DFT results

## KHI$_{2}$ (space group I4/mcm)
MACE-MPA-0 (machine-learned potential) results
elastic constant C$_{11}$: 21.36 GPa
elastic constant C$_{12}$: 13.33 GPa
elastic constant C$_{13}$: 4.68 GPa
elastic constant C$_{33}$: 8.70 GPa
elastic constant C$_{44}$: 0.03 GPa